First-principles data

PET-OMAD-S (machine-learned potential) gives a neutral vacant hafnium site (next to 4 Se and 2 Te) in HfSeTe [Cm] (27-atom supercell, elemental reference states) (remark: doubtful: it includes the strain energy of another functional's geometry) a formation energy of 5.46 eV. DFT (PBEsol) gives the (010) surface of Zn5SSe2Te2 [Cm] (8.2 Å film) a surface energy of 0.35 J/m². DFT (PBEsol) gives calcium on the magnesium site (10-fold site) in BaMg8Al4 [I4/mmm] (1/32 substitution) a density of states within about 0.4 eV of the Fermi level of 0.423 states/eV per atom. mTASK gives Er2Si2O7 (erbium disilicate) [C2/m] a net magnetic moment of 0.55 μB per atom. r2SCAN meta-GGA gives selenium on the tellurium site (site 4 of 5) in Sc2Ge2Te5 [R3m] (1/20 substitution) a density of states within about 0.4 eV of the Fermi level of 0.185 states/eV per atom. r2SCAN meta-GGA gives the (100) facet of Cu2GeS3 (copper germanium sulfide) [Imm2] (slab thickness = 5.6 Å) a mean distance to the nearest neighbour of 2.212 Å, a distance between the film's outermost nuclei of 4.224 Å and a shortest distance between two atoms of 2.164 Å. DFT (PBEsol) gives mercury on the indium site in Sc2InGaN4 [R3m] (1/4 substitution) (remark: doubtful: the moment doesn't fit the electron count, so bands are partly filled on this k-mesh) a net spin moment of the cell of 0.881 μB and a largest spin moment on one atom of 0.127 μB. PET-MAD-S 1.6 (machine-learned potential) gives tin on the gallium site (12-fold site) in Y4PtGa12 [Im-3m] (1/24 substitution) a substitution energy of 0.65 eV. r2SCAN meta-GGA gives the (001) surface of Ti3MoPt [Cmcm] (8.8 Å film) a mean distance to the nearest neighbour of 2.597 Å, a distance between the film's outermost nuclei of 6.570 Å and a shortest distance between two atoms of 2.566 Å. vdW-DF3-opt2 predicts that the (110) surface of Pt4AuCu [P4/mmm] (7.8 Å film) has a density of states within about 0.2 eV of the Fermi level of 1.197 states/eV per atom. TASK gives La2NiAu2 [C2/m] a density of states within about 0.2 eV of the Fermi level of 0.521 states/eV per atom. MVS predicts that TiSi2 [P3212] has a density of states within about 0.4 eV of the Fermi level of 0.365 states/eV per atom. HSE06 hybrid DFT gives the SrMgGe3(001) surface [Cmcm] (slab thickness = 8.1 Å) a calculated band gap of 0.00 eV. r2SCAN meta-GGA gives the (10-10) surface of Mg3Rh2NiIn3 [P-62m] (13.1 Å film) a mean distance to the nearest neighbour of 2.679 Å, a distance between the film's outermost nuclei of 11.58 Å and a shortest distance between two atoms of 2.634 Å. DFT (PBEsol) gives the (110) surface of Sr2MgZn [Fm-3m] (5.6 Å film) (remark: doubtful) a density of states within about 0.2 eV of the Fermi level of 0.756 states/eV per atom. r2SCAN meta-GGA gives tin on the ruthenium site in Ru4Cu3O12 [Im-3] (25% Sn doping) a density of states within about 0.4 eV of the Fermi level of 0.570 states/eV per atom.